First-principles data

Calculations on gaseous TiCl(OMe)2 (name: chlorodimethoxotitanium) with binary-encounter-Bethe (BEB) theory on G0W0 levels//ωB97X-D3(BJ) (remark: not checked against measurements) yield a total electron-impact ionization cross section at 8 eV of 0.00287 Å², a total electron-impact ionization cross section at 10 eV of 0.112 Å², a total electron-impact ionization cross section at 12 eV of 0.616 Å², a total electron-impact ionization cross section at 15 eV of 2.52 Å², a total electron-impact ionization cross section at 20 eV of 6.10 Å² and a total electron-impact ionization cross section at 30 eV of 11.3 Å².

With harmonic transition-state theory on r2SCAN+rVV10//rev-vdW-DF2, we obtain for the dissociation step AlH(CH₃)₂(ad) → AlH(CH₃)(ad) + CH₃(ad) on Al/Rh-terminated RhAl(110) precovered with 15.8 × 10¹⁴ Rh atoms/cm² (cell cross-section 1.01 nm^2) (remark: the same calculation in rev-vdW-DF2 missed its lab check on clean surfaces' barriers; a bond is so stretched that an adsorbate may be little more than its pieces; a pose with a barely broken bond is lower; an adsorbed state may be short-lived; it may split as it lands; the barrier may be far too high, as the top wasn't joined to the reactant; no saddle, as the path falls straight to the products) a log10 of the forward rate constant in s⁻¹ (200 °C) of 9.0, a log10 of the forward rate constant in s⁻¹ (300 °C) of 9.5 and a log10 of the forward rate constant in s⁻¹ (400 °C) of 9.9.

Calculations on the C-Ge pair (C_Si–Ge_Si) in beta-Si₃N₄ [P6₃/m] (charge -1, spin 1/2, about C1 symmetry, nucleus: Si with 4 N at 1.73 to 1.75 Å, 2.71 Å from the atom with the most spin) with r2SCAN on HSE06 geometries (remark: the isotropic part lacks core polarization) yield an isotropic ²⁹Si hyperfine coupling a of -23.4 MHz and an axial ²⁹Si hyperfine coupling b (A∥ = a + 2b) of -2.28 MHz.

With ωB97X-D3(BJ), we obtain for the gas-phase addition VOCl3 + Si2H6 → V(SiH3O)(SiH3)Cl3 (remark: a species has a lower, rearranged form) a Si-Si distance (broken bond, in the product) of 4.40 Å, a Si-Si Mayer bond order (broken bond, in the product) of 0.00, a V-Si distance (new bond in the product) of 2.50 Å, a V-Si Mayer bond order (new bond in the product) of 0.74, a Si-O distance (new bond in the product) of 1.68 Å and a Si-O Mayer bond order (new bond in the product) of 0.93.

With GGA-PBEsol, we obtain for the band of the C-O stretch of O bonded to C and Mo (one mode per cell) at the reacting site after the step W(CO)6 → W(CO)5* + CO* on clean Mo(110) surface (supercell cross-section 1.1 nm²) (remark: such values missed their lab check in r2SCAN+rVV10; the product may have lower forms) a harmonic wavenumber of 1241 cm-1.

With ωB97M-V/SMD//B3LYP-D4, we obtain for the wet-etch step in which aqueous F⁻ breaks the Ge-O bond of Ge(OH)F₂-OSiH₃ (cluster model for SiGe oxide) (plus 3 explicit H2O, etchant conc. 1 M, proceeding associatively) (remark: this method missed its lab check; in ωB97M-V/SMD it lies below a neighboring minimum, so is no barrier from that side) a Gibbs energy of the second transition state relative to the separated reactants (H transfer, 25 °C) of -14.8 kJ/mol and a Gibbs energy of the fourth transition state relative to the separated reactants (H transfer, 25 °C) of -10.1 kJ/mol.

With PBE0-D3(BJ)//ωB97X-D3(BJ), we obtain for the gas-phase protolysis Ti(N(CH3)2)3Cp + N2H4 → Ti(N(CH3)2)2(NH2NH)Cp + HN(CH3)2 (remark: the same calculation in ωB97M-V missed its lab check on activation energies) an activation enthalpy at 298 K (from separated reactants, singlet path) of 61.6 kJ/mol.

With HSE06 at r2SCAN's lattice, we obtain for the C-Y pair (C_O–Y_Zr) in ordered Hf₀.₅Zr₀.₅O₂ [Pc] (polar orthorhombic phase, Hf and Zr in alternate (001) planes, charge -1, at a 4-fold site of O, C1 symmetry, local vibrational mode: the only one, an asymmetric Hf-C-Zr stretch) (remark: its lab check passed, but had no case like this) a harmonic wavenumber of 854 cm-1.

Calculations on the insertion MoO₂Cl₂(g) + GeH₂(g) → MoO₂(GeH₂Cl)Cl(g) with transition-state theory with Eckart tunneling on r2SCAN-D4//ωB97X-D3(BJ) (remark: the same calculation in ωB97M-V missed its lab check on rates; in ωB97M-V at 300 °C it's limited by collisions, so only an upper bound; overstated, as the saddle lies below the reactants; may be far slower at low pressure) yield a log10 of the rate constant in cm³ molecule⁻¹ s⁻¹ (100 °C, high-pressure limit) of -9.5, a log10 of the rate constant in cm³ molecule⁻¹ s⁻¹ (200 °C, high-pressure limit) of -9.5, a log10 of the rate constant in cm³ molecule⁻¹ s⁻¹ (300 °C, high-pressure limit) of -9.4 and a log10 of the rate constant in cm³ molecule⁻¹ s⁻¹ (400 °C, high-pressure limit) of -9.4.

With harmonic transition-state theory on RPBE//rev-vdW-DF2, we obtain for Al(CH₃CH(CH₂)CH₃)* → Al* + CH₃CH(CH₂)CH₃* on Al/Ru-terminated RuAl(110) a log10 of the forward rate constant in s⁻¹ (200 °C) of -0.5, a log10 of the forward rate constant in s⁻¹ (300 °C) of 1.7, a log10 of the forward rate constant in s⁻¹ (400 °C) of 3.3 and a log10 of the backward rate constant in s⁻¹ (300 °C, per site at unit coverages) of 8.4.

Calculations on an O atom (bonded to 2 Ga and 1 Zn; 3.18 Å from the defect) at an O vacancy holding two H (charge +2; as one H on metal and a hydroxyl; the missing O was bonded to 2 Ga and 1 Zn; nearest metals Ga at 1.8 Å, Zn at 2.2 Å, Ga at 2.9 Å, Zn at 3.1 Å and Ga at 3.2 Å) in amorphous Ga-Zn oxide (Ga:Zn = 1:1) with r²SCAN (remark: such values missed their lab check; a learned potential made the glass) yield a quadrupole coupling C_Q of ¹⁷O of 5.47 MHz and a field-gradient asymmetry η of 0.60.

Calculations on one Sr atom on free-standing monolayer GaSe with one Se vacancy in the upper face with HSE06+rVV10 on r2SCAN+rVV10 geometries (remark: not checked against measurements; from below, a trap on the path costs more to leave) yield a barrier to pass through the sheet from where it lands (from above) of 1.53 eV and a barrier to pass through the sheet from where it lands (from below) of 1.25 eV.

Calculations on a Ga atom (neighbours O at 1.86, 1.87 and 1.88 Å; nearest metal Zn at 2.68 Å; 1.86 Å from the defect) with the most spin in its sphere at an O vacancy holding one H (charge 0; as H on metal; the missing O was bonded to 1 Ga and 3 Zn; nearest metals Zn at 1.6 Å, Ga at 1.9 Å, Zn at 2.3 Å, Zn at 2.3 Å and Ga at 3.2 Å) in amorphous Ga-Zn oxide (Ga:Zn = 1:5) with HSE06 on r2SCAN geometries (remark: not checked against measurements; a learned potential made the glass; it may ionize in a larger cell; this method's Ga and In couplings were 30 to 70% too small in two measured radicals; the isotropic part lacks core polarization; this form is never the stable one in HSE06) yield an isotropic ⁶⁹Ga hyperfine coupling of 2855 MHz, a principal ⁶⁹Ga hyperfine value (smallest in size) of 2785 MHz, a principal ⁶⁹Ga hyperfine value (middle in size) of 2788 MHz and a principal ⁶⁹Ga hyperfine value (largest in size) of 2992 MHz.

With r2SCAN on HSE06 geometries, we obtain for the N-vacancy pair (N_O–V_Mg) in B1 MgO (charge -1, spin 1, about C2v symmetry, nucleus: Mg with 5 O at 2.01 to 2.09 Å and 1 N at 2.24 Å, 2.24 Å from the atom with the most spin) a quadrupole coupling eQVzz/h of ²⁵Mg of 3.97 MHz and a net spin on the atom (in its Voronoi cell) of 0.029 electrons.

Calculations on CH₃CH₂OH* → CH₃CHOH* + H* on Ru(0001) already carrying 11.8 × 10¹⁴ F adatoms/cm² (cell cross-section 1.02 nm^2) with r2SCAN+rVV10//rev-vdW-DF2 (remark: the same calculation in rev-vdW-DF2 missed its lab check on clean surfaces' barriers; includes a transfer of charge that depends on the cell, and is probably overstated) yield a reverse activation barrier from the separately adsorbed products of 1.00 eV.

With HSE, we obtain for Y on Ge's site in Ge4SeS3 [P-1] (an ordered alloy, on the 2i site with 3 S neighbours at a mean 2.44 Å, with the pure elements as reservoirs) (remark: a hybrid suits this metal reservoir poorly; not checked against measurements) a formation energy with Fermi level in mid gap of -3.91 eV, a most stable charge with Fermi level in mid gap of 1 e and a formation energy with Fermi level at valence band top (charge +1) of -4.73 eV.

With HSE06-D3//r2SCAN+rVV10, we obtain for SiH2(NHtBu)2 adsorbed on chlorinated rutile TiO2(110), with 2.6 terminal Cl and 2.6 bridging Cl per nm² (coverage 0.44 per nm², intact) (remark: not checked against measurements; depends on the slab's thickness; at best metastable, as a reacted form is lower in r2SCAN+rVV10; a bond of the surface opens) an adsorption energy (negative if bound) of -1.59 eV.

With optB88-vdW//rev-vdW-DF2, we obtain for CH₂OH(ads) → CHOH(ads) + H(ads) on Al-terminated NiAl(100) (remark: the same calculation in rev-vdW-DF2 missed its lab check) an activation barrier from the adsorbed reactant of 1.51 eV.

With HSE, we obtain for interstitial Ar in Bi3SbTe6 [R-3m] (an ordered alloy, with the pure elements as reservoirs) (remark: a lower state may be missing; not checked against measurements) a formation energy with Fermi level in mid gap of 2.10 eV, a most stable charge with Fermi level in mid gap of 0.00 e and a formation energy with Fermi level at valence band top (charge 0) of 2.10 eV.

With r²SCAN, we obtain for a W atom occupying an Al lattice site in cubic ordered AlSb₀.₁₂₅As₀.₈₇₅ [F-43m] (ordered-alloy host, Wyckoff position 16e, coordinated by 3 As and 1 Sb (mean bond length 2.49 Å)) a distance from the W atom to its nearest neighbour, As (charge +1) of 2.48 Å, a displacement of the W atom from the lattice site (charge +1) of 0.07 Å, a distance from the W atom to its nearest neighbour, As (charge 0) of 2.50 Å and a displacement of the W atom from the lattice site (charge 0) of 0.16 Å.

Calculations on the transition state for N penetration into the Pt(111) surface (adsorbed N at 10.6 nm⁻² (5/cell), least-bound atom only, rest left on the surface, connecting its best site in the top 2.15 Å with its best site 2.15–4.3 Å into the slab) with rev-vdW-DF2 yield a height of N above the clean surface's top atoms of -1.05 Å, a distance from N to the nearest Pt of 1.95 Å, a distance from N to the nearest other N of the layer of 2.80 Å and a Bader charge of N of -0.64 e.

Calculations on Zn_6 supported on Si(100)(2×1)-H, two H per dimer (one on each dimer atom) with r2SCAN+rVV10 (remark: this method missed its lab check; reactions weren't searched for, so a lower one may exist) yield an energy of a form that breaks surface bonds, relative to the lowest intact form of -0.20 eV.

Calculations on an unsupported (111) film with a thickness of 1.14 nm, made of cubic TaN [Fm-3m] (thickness 9 atomic layers, two Ta-terminated surfaces, T = 300 K, I ∥ [1-21]) with PBEsol on rescaled r2SCAN geometries (remark: not checked against measurements) yield a ballistic conductance per width (Fermi level shifted by -0.2 eV) of 12.5 G₀/nm, a ballistic conductance per width (Fermi level shifted by -0.1 eV) of 13.8 G₀/nm, a ballistic conductance per width (Fermi level shifted by +0.1 eV) of 14.1 G₀/nm and a ballistic conductance per width (Fermi level shifted by +0.2 eV) of 14.6 G₀/nm.

Calculations on the surface step NH₃* + Br* → NH₂* + HBr* on the Si/Ti-terminated (131) surface of C54 TiSi₂, indexed with a < b < c with RPBE//rev-vdW-DF2 (remark: not checked against measurements) yield a reaction energy (each species adsorbed separately) of 1.86 eV.